Simulation summary

[optB88-vdW//rev-vdW-DF2] reaction Ir(Me-amd)* + O* → Ir(CH3NC(CH3)NCH2)* + OH* on Ir(111), Me-amd: N,N'-dimethylacetamidinate (remark: the same calculation in rev-vdW-DF2 missed its lab check): E_a relative to separately adsorbed reactants = 1.36 eV
[RPBE//rev-vdW-DF2] the reaction Al(CH3)2* + RhF6* → Al(CH3)2F* + RhF5* on Rh(111) (remark: the saddle is only one stage's, and another may be higher; a lower minimum lies just before the saddle; DFT didn't follow the whole path): E_a relative to separately adsorbed reactants = 0.47 eV
[rev-vdW-DF2] step in which adsorbed HCOOH and adsorbed Br react to give adsorbed HCOO and adsorbed HBr on Mo(110) (remark: this method missed its lab check): E_a relative to separately adsorbed reactants = 1.44 eV
[RPBE//rev-vdW-DF2] the reaction CH2CHCHCH2* + O* → CH2CHCHCH* + OH* on Ru(0001): E_a relative to separately adsorbed reactants = 1.46 eV